gas-phase dissociative electron attachment e⁻ + TeCl(OtBu) → TeCl + OtBu⁻; r2SCAN-D4//ωB97X-D3(BJ) (remark: not checked against measurements); thermodynamic threshold energy at 0 K 0.47 eV
zinc-blende ZnS [F-43m, no. 216], Au<sub>Zn</sub>, overall spin moment 1 μB when the defect charge is 0, 0 μB when it is -1; HSE06 (remark: such values missed their lab check); Franck–Condon energy E<sub>FC</sub> in final charge state 0, from the ground-state geometry of initial charge state -1 0.29 eV; S (q = 0, from the q = -1 geometry) 25; 1D effective phonon energy ħΩ, charge 0, 0/-1 CCD 9 meV; Franck–Condon energy E<sub>FC</sub> in final charge state -1, from the ground-state geometry of initial charge state 0 0.32 eV; S (q = -1, from the q = 0 geometry) 27; 1D effective phonon energy ħΩ, charge -1, 0/-1 CCD 10 meV
bare Cu(111) slab, surface Cu atom (bonded to H and 9 Cu; level with the adsorbate-free surface's top heavy atom; one of 3 alike) beside the adsorbed product of the step Me* → CH2* + H* (earlier: Me is adsorbed alone), at a coverage of 1.14/nm²; RPBE ΔSCF on r2SCAN+rVV10 geometries (remark: the product may have lower forms); binding energy of the Cu 2p3/2 photoemission line (zero at the Fermi level, calibrated using one measured line) 932.70 eV; XPS chemical shift of Cu 2p3/2 from the substrate component -0.11 eV
wurtzite AlN [P63mc], Ti on Al's site, charge -1, 2 unpaired electrons, no free-carrier scattering, 1e20 defects/cm³, 300 K, relaxation-time approximation; HSE06 (partly with r2SCAN force constants) + T-matrix and Boltzmann transport (remark: the same calculation in r2SCAN missed its lab check on dopants that give free carriers; the defect's scattering is probably a little low; leaves out scattering by the defect's spin or reorientation); phonon frequency at 50% thermal conductivity accumulation 3.5 THz; phonon mean free path at 50% cumulative thermal conductivity 280 nm
Sn diffusion along the coincidence interface of Cu(111) with C-terminated 3C-SiC(-1-1-1), periodic interface cell with 13:9 surface cells, 13.9° between the lattices, SiC strain -1.4% × -1.4%; PBEsol (remark: the same calculation in r2SCAN missed its lab check; an idealized interface); activation energy for diffusion along [-101] (including any defect formation energy) 1.61 eV; activation energy for diffusion along [1-21] (including any defect formation energy) 1.61 eV; activation energy difference relative to bulk diffusion, along the easiest direction -0.16 eV; ΔQ + E<sub>seg</sub> for the direction of lowest activation energy, with ΔQ = Q<sub>gb</sub> − Q<sub>bulk</sub> -0.41 eV
HfZrO4 [Pc], N on O's site next to Si on Hf's site, polar orthorhombic phase, Hf and Zr in alternate (001) planes, charge 0, spin 1/2, on the O site with 2 Hf and 1 Zr at a mean 2.11 Å, about C1 symmetry, nucleus: O with 1 Si at 1.98 Å, 2 Zr at 2.15 to 2.31 Å and 1 Hf at 2.18 Å, 2.64 Å from the atom with the most spin; r2SCAN on HSE06 geometries (remark: this charge is never the stable one; in a test radical the isotropic part was over 25% off the all-electron value); isotropic ¹⁷O HFCC -9.76 MHz; ¹⁷O anisotropic hfi parameter (A∥ − a)/2 -4.39 MHz
gaseous Ni(OH)(dmamp), name: (1-dimethylamino-2-methyl-2-propoxo)(hydroxo)nickel; B2GP-PLYP-D3(BJ)//ωB97X-D3(BJ) (remark: the singlet is spin-contaminated, so the true gap is probably about twice this); relative electronic energy of the singlet (triplet = 0) 0.57 eV
a-InGaZnO<sub>4</sub> with 6.9 OH/nm², reaction O-WCl4* + H2O → O-WCl3(OH)* + HCl (co-reactant's ligand exchange; following O-H* + WCl5 → O-WCl4* + HCl; the grafted W is bonded to one O and one OH of the surface), 1.16 nm² surface cell; r2SCAN+rVV10 (remark: this method missed its lab check on barriers; a higher saddle may lie on the way; a lower path may exist; charge probably enters the slab's conduction band, so it's sensitive to the k-mesh and method; one patch of a glass that a learned potential made; other bonds change too; the barrier may be largely the molecule's release from another site; the reference surface relaxed to a lower form; the starting fragment isn't quite the equation's); energetic span of the reaction path, desorption included (largest rise from any state to a later one) 1.53 eV